First-principles data

At the DFT (r2SCAN) level, monoclinic Ba2MgAg6Zn (C2/m, No. 12) shows a colour parameter L* of 87, an a* of -1, a CIE 1976 b* coordinate of 5 and a chroma in the CIE L*a*b* colour space of 5.
According to DFT (r2SCAN), tetragonal Hf2PdAl8 (P4/mmm, No. 123) has a colour parameter L* of 77, an a* of 1, a CIE 1976 b* coordinate of -2 and a chroma in the CIE L*a*b* colour space of 2.
At the DFT (r2SCAN) level, cubic Sr12Ag6In (Im-3, No. 204) shows a colour parameter L* of 81, an a* of 1, a CIE 1976 b* coordinate of 2 and a chroma in the CIE L*a*b* colour space of 2.
At the DFT (r2SCAN) level, Pr8B7Cl7 (P-1) shows a colour parameter L* of 63, an a* of 0.00, a CIE 1976 b* coordinate of 1 and a chroma in the CIE L*a*b* colour space of 1.
At the DFT (r2SCAN) level, InSn2 (C2/m) shows a colour parameter L* of 95, an a* of 0.00, a CIE 1976 b* coordinate of -1 and a chroma in the CIE L*a*b* colour space of 1.
At the DFT (r2SCAN) level, orthorhombic La6RhZn5 (Immm, No. 71) shows a colour parameter L* of 81, an a* of -2, a CIE 1976 b* coordinate of -1 and a chroma in the CIE L*a*b* colour space of 2.
According to DFT (r2SCAN), cubic Ta5CuS (F-43m, No. 216) has a colour parameter L* of 76, an a* of 1, a CIE 1976 b* coordinate of 0.00 and a chroma in the CIE L*a*b* colour space of 1.
According to DFT (r2SCAN), orthorhombic Ca4Ni3Cu (Pmm2, No. 25) has a colour parameter L* of 76, an a* of -1, a CIE 1976 b* coordinate of -1 and a chroma in the CIE L*a*b* colour space of 2.
According to DFT (r2SCAN), BaAuSn2 (Cmcm) has a colour parameter L* of 75, an a* of -1, a CIE 1976 b* coordinate of -1 and a chroma in the CIE L*a*b* colour space of 1.
At the DFT (r2SCAN) level, orthorhombic Sc3GeN (Cmcm, No. 63) shows a colour parameter L* of 69, an a* of 4, a CIE 1976 b* coordinate of -3 and a chroma in the CIE L*a*b* colour space of 4.
At the DFT (r2SCAN) level, tetragonal CoCuZnGa (P4mm, No. 99) shows a colour parameter L* of 75, an a* of 6, a CIE 1976 b* coordinate of 0.00 and a chroma in the CIE L*a*b* colour space of 6.
At the DFT (r2SCAN) level, tetragonal CoRhAl2 (P4/mmm, No. 123) shows a colour parameter L* of 76, an a* of -1, a CIE 1976 b* coordinate of 3 and a chroma in the CIE L*a*b* colour space of 3.
At the DFT (r2SCAN) level, tetragonal LaRh5SnP2 (P4/mmm, No. 123) shows a colour parameter L* of 76, an a* of -2, a CIE 1976 b* coordinate of -1 and a chroma in the CIE L*a*b* colour space of 2.
According to DFT (r2SCAN), monoclinic Y4GaSeS2 (P2/m, No. 10) has a colour parameter L* of 67, an a* of 3, a CIE 1976 b* coordinate of 6 and a chroma in the CIE L*a*b* colour space of 7.
At the DFT (r2SCAN) level, monoclinic Pd2Ag5Au5 (C2/m, No. 12) shows a colour parameter L* of 83, an a* of 1, a CIE 1976 b* coordinate of 9 and a chroma in the CIE L*a*b* colour space of 9.
At the DFT (r2SCAN) level, trigonal SrAgAu2Ga2 (P-3m1, No. 164) shows a colour parameter L* of 83, an a* of -2, a CIE 1976 b* coordinate of 9 and a chroma in the CIE L*a*b* colour space of 10.
At the DFT (r2SCAN) level, monoclinic La4RuPd2 (C2/m, No. 12) shows a colour parameter L* of 77, an a* of 2, a CIE 1976 b* coordinate of 3 and a chroma in the CIE L*a*b* colour space of 4.
At the DFT (r2SCAN) level, tetragonal Mg5Ag4In (P4/mmm, No. 123) shows a colour parameter L* of 93, an a* of 0.00, a CIE 1976 b* coordinate of 1 and a chroma in the CIE L*a*b* colour space of 1.
At the DFT (r2SCAN) level, tetragonal Ta8Co (I4/mmm, No. 139) shows a colour parameter L* of 81, an a* of 2, a CIE 1976 b* coordinate of 4 and a chroma in the CIE L*a*b* colour space of 4.
At the DFT (r2SCAN) level, monoclinic SrPdGa (P21/c, No. 14) shows a colour parameter L* of 80, an a* of 3, a CIE 1976 b* coordinate of 6 and a chroma in the CIE L*a*b* colour space of 7.
According to r2SCAN+rVV10, tetragonal Ba5O4 (I4/m, No. 87) has a colour parameter L* of 43, an a* of 16, a CIE 1976 b* coordinate of 1 and a chroma in the CIE L*a*b* colour space of 16.
At the DFT (r2SCAN) level, orthorhombic W2OsB2 (Pnnm, No. 58) shows a colour parameter L* of 81, an a* of 0.00, a CIE 1976 b* coordinate of 2 and a chroma in the CIE L*a*b* colour space of 2.
According to r2SCAN+U, trigonal Ba2NiOsO6 (P-3m1, No. 164) has a colour parameter L* of 54, an a* of 0.00, a CIE 1976 b* coordinate of -7 and a chroma in the CIE L*a*b* colour space of 7.
At the DFT (r2SCAN) level, orthorhombic Y2ZrRu (Imm2, No. 44) shows a colour parameter L* of 77, an a* of 1, a CIE 1976 b* coordinate of 1 and a chroma in the CIE L*a*b* colour space of 1.
At the DFT (r2SCAN) level, trigonal LaYNi2Si2 (P-3m1, No. 164) shows a colour parameter L* of 76, an a* of 4, a CIE 1976 b* coordinate of 10 and a chroma in the CIE L*a*b* colour space of 11.
At the DFT (r2SCAN) level, tetragonal HfZr4N5 (I4/m, No. 87) shows a colour parameter L* of 97, an a* of -2, a CIE 1976 b* coordinate of 8 and a chroma in the CIE L*a*b* colour space of 8.
According to DFT (r2SCAN), TaNb2In (P4/mmm) has a colour parameter L* of 82, an a* of -1, a CIE 1976 b* coordinate of 9 and a chroma in the CIE L*a*b* colour space of 9.
According to DFT (r2SCAN), hexagonal La4Zn3Si5 (P-6m2, No. 187) has a colour parameter L* of 75, an a* of 1, a CIE 1976 b* coordinate of 3 and a chroma in the CIE L*a*b* colour space of 4.
According to DFT (r2SCAN), orthorhombic ScRuRhAl (Pmmm, No. 47) has a colour parameter L* of 72, an a* of -1, a CIE 1976 b* coordinate of 1 and a chroma in the CIE L*a*b* colour space of 1.
According to DFT (r2SCAN), orthorhombic Zr6ZnC4 (Cmcm, No. 63) has a colour parameter L* of 71, an a* of 0.00, a CIE 1976 b* coordinate of -1 and a chroma in the CIE L*a*b* colour space of 1.
According to DFT (r2SCAN), WCo2Ni (P4/mmm) has a colour parameter L* of 85, an a* of 0.00, a CIE 1976 b* coordinate of 0.00 and a chroma in the CIE L*a*b* colour space of 0.00.
At the DFT (r2SCAN) level, rhombohedral Ti3N (R-3c, No. 167) shows a colour parameter L* of 78, an a* of -3, a CIE 1976 b* coordinate of 5 and a chroma in the CIE L*a*b* colour space of 6.